Simulation summary

Within DD-r2SCAN, the Mg-Si pair (Mg_Si–Si_N) in beta-Si3N4 (P63/m) (lowest formation energy configuration for each q) (remark: not checked against measurements) is found to have a minimum principal component of the elastic dipole tensor, charge state +1, Fermi level at the valence band maximum (positive for expansion) of -5.8 eV, a middle principal elastic dipole moment at charge +1, Fermi level at VBM (sign convention: positive expands the crystal) of 4.0 eV and a most positive principal value of the elastic dipole tensor for charge state +1, Fermi level pinned at the VBM (positive for an expansive defect) of 13.4 eV. The reaction AlCl3(TMEDA)* + 3 H* (on O) → Al vacancy holding 3 H + AlCl3(TMEDA)(g) (TMEDA = tetramethylethylenediamine) at a top Al atom (originally bonded to 3 O) on bare alpha-Al2O3(0001) (lateral cell area of 1.37 nm²) was studied in r2SCAN+rVV10 (remark: not checked against measurements; a state may be metastable), where its energy to desorb the etch product equals 3.53 eV. An O atom (of a hydroxyl; neighbours Zn at 1.94 Å (which has 4 O), Zn at 2.08 Å (4 O), Zn at 2.20 Å (4 O); H at 0.968 Å; 0.97 Å from the defect) at interstitial H (charge +1; as a hydroxyl; nearest metals Zn at 2.3 Å, Zn at 2.4 Å, Zn at 2.4 Å, Zn at 2.6 Å and Ga at 3.6 Å) in amorphous Ga-Zn oxide (Ga:Zn = 1:1) was studied in LAK with a full core hole on r2SCAN geometries (remark: such values missed their lab check; a learned potential made the glass), where its chemical shift of the O K absorption edge onset vs. the same atom with the defect absent equals 1.54 eV and its centre-of-gravity shift of the O K-edge absorption spectrum with respect to the same atom in the defect-free cell equals 0.90 eV. Sn at the Σ3(111)[1-10] coherent twin boundary in fcc Ir (substitutional at Ir site, 3.12 solute atoms/nm²) was studied in LAK + Landauer transport (remark: the same calculation in r2SCAN missed its lab check on pure metals' clean boundaries; may not be converged), where its solute contribution to the specific grain boundary resistance equals 0.272 fΩ m², its ASR (area-specific resistance) equals 0.372 fΩ m², its mean probability of electron backscattering at the interface equals 40.8 % and its Landauer conductance per unit area equals 1.098 ×10¹⁵ S/m².